ilmenite NaNbO₃ was studied in r2SCAN+rVV10, where its net moment equals 0.00 μB/atom. Within BEEF-vdW, on RPBE's structures, a (100)-oriented surface of monoclinic Pt₅Ge₂ in C2/c is found to have an adsorption energy of O by BEEF-vdW of 1.23 eV, an adsorption energy of CO by BEEF-vdW of -1.00 eV and an adsorption energy of O less that of CO by BEEF-vdW of 2.23 eV. A (100)-oriented surface of cubic Ti₆Rh₇Ga₁₆ in Fm3̄m was studied in r²SCAN, where its surface energy equals 1.45 J/m2. Within HSE06, triclinic Ca₇CoNb₈F₄₈ in P1̄ is found to have a computed band gap of 2.26 eV. Within r²SCAN, LiNbO3-type MgSnO₃ (elements: metals) is found to have an energy of the cheapest swap of two unlike atoms of 0.81 eV. Within r2SCAN+rVV10, Rb2ZrSe3 in C2/c is found to have a volume of 34.0 Å³/atom. Within r2SCAN+rVV10, rhombohedral La₄BrCl₃ in R3̄m is found to have a volume of 25.8 Å³/atom. hexagonal TbNi₄Cu in P6̄m2 was studied in r²SCAN, where its energy of formation equals -0.29 eV/atom.